At the r²SCAN level, Ni2Au3Zn2Ga [P4/nmm] shows a net magnetic moment of 0.0 μB per atom.